Computed values

CH3C(C)CHC(CH3)CHO* → CH3C(C)CHC(CH3)CO* + H* on Ru(0001) by rev-vdW-DF2 → transition-state C–H bond length for the bond being broken 1.46 Å, ν_imag of the transition state (magnitude, slab frozen) 695 cm⁻¹, q_Bader(ads) at the TS -1.04 e, ZPE correction to the forward barrier -0.13 eV